Task: estimate the DFT (r2SCAN) result for O trapped at a vacancy of N in Nb4N3 (space group I4/mmm) (energetically most favorable N site, O adjacent to 6 Nb).
Answer: closest O-Nb contact 2.23 Å and distance from O to the nearest ideal N lattice site (vacant) 0.00 Å